Simulation summary

With DFT-PBEsol, we obtain for HfWSiGe in P21/m a density of states N(E) averaged over approximately EF ± 0.2 eV of 0.428 states/eV per atom.